Calculated properties

PBE+D3(BJ) predicts that a (110) film of MgO (about 8 Å thick) has a valence band maximum below the vacuum level of 5.44 eV. PET-MAD-S 1.6 (machine-learned potential) predicts that PbSn$_2$Si (space group P2$_1$/m) has a volume of 32.7 Å³ per atom. MS2 predicts that MgAl (space group R-3m) has a calculated electronic band gap of 0.00 eV. In the lab, MgAl (phase not stated) shows a band gap of 0 eV (metallic, no gap). rev-vdW-DF2 predicts that a neutral vacancy on the Ti sublattice in TiH (space group Fm-3m) (54-atom cell) has a density of states within about 0.4 eV of the Fermi energy of 0.848 states/eV per atom. PBE predicts that ordered Hf$_{0.5}$Zr$_{0.5}$O$_2$ (space group I4$_1$/a) has a highest Γ-point phonon frequency of the simulation cell of 692.8 cm⁻¹ and a mixing enthalpy with respect to P42/nmc ZrO$_2$ and P42/nmc HfO$_2$ of 0.660 meV/atom. PBE predicts that the (10-10) surface of LaNiZn (space group P-62m) (18.9 Å film) has a ⟨d$_{NN}$⟩ of 2.731 Å, a slab thickness between the outermost nuclei of 17.53 Å and a shortest nearest-neighbor distance of 2.550 Å. PBEsol gives the (10-10) CuCo surface (space group P-3m1) (4.3 Å film) a magnetic moment per atom of 0.84 μ_B/atom. PBEsol gives Ni replacing Fe in FeLiP (space group P4/nmm) (1 in 8) a density of states within about 0.4 eV of the Fermi energy of 0.381 states/eV per atom. PBEsol predicts that WTaTi$_2$N$_2$ (space group P4mm) (remark: without LO-TO splitting) has a highest Γ-point phonon frequency of 592 cm⁻¹. PET-MAD-S 1.6 (machine-learned potential) predicts that the (111) bcc Au surface (5.6 Å film) has a specific surface energy of 0.69 J/m^2. Experiment gives Au (Fm-3m) a mean surface energy of 1.4 J/m² (solid-vapor). HSE06 gives the (11-20) AlBAs$_2$ surface (space group R3m) (16.4 Å film) a valence band maximum below the vacuum level of 4.99 eV. MACE-MPA-0 (machine-learned potential) predicts that ordered NaTa$_{0.5}$Nb$_{0.5}$S$_3$ (space group R3) has an elastic constant C$_{11}$ of 76.87 GPa, an elastic constant C$_{12}$ of 48.74 GPa, an elastic constant C$_{13}$ of 32.59 GPa, an elastic constant C$_{33}$ of 63.77 GPa, an elastic constant C$_{44}$ of -4.38 GPa and a highest Γ-point phonon frequency of the simulation cell of 445.6 cm⁻¹.